First-principles data

Q: What does DFT-PBE give for tetragonal RhNiAl<sub>2</sub> (P4/mmm, tetragonal) (+2.4% uniaxial strain along [001], other dimensions held)?
A: The wavenumber of the lowest-lying optical phonon at the Brillouin zone centre (negative if imaginary) is 135.3 cm⁻¹.

Task: estimate the rev-vdW-DF2 result for cubic cadmium difluoride (on the lattice of CaF2).
Answer: CBM effective mass 0.37 m₀
Experimentally, unstrained CdF2 (Fm-3m) has an electron mass of 0.4 m_e.

Q: What does DFT-PBEsol give for rhombohedral HfZrC<sub>2</sub> (R-3m, rhombohedral)?
A: The volume is 12 Å^3/atom.

Q: What does rev-vdW-DF2 give for orthorhombic HfSnO<sub>4</sub> (Cmmm, orthorhombic)?
A: The calculated band gap is 2.2 eV.